DFT (r2SCAN) predicts that orthorhombic MnYSi in Pnma has a K_0 of 84 GPa. DFT (r2SCAN) gives tetragonal Ni₂CaP₂ in I4/mmm a K_0 of 125 GPa. DFT (r2SCAN) gives tetragonal CoYC in P4₂/mmc a K_0 of 136 GPa. DFT (r2SCAN) predicts that cubic TaTi₃C₄ in Pm3̄m has a K_0 of 286 GPa.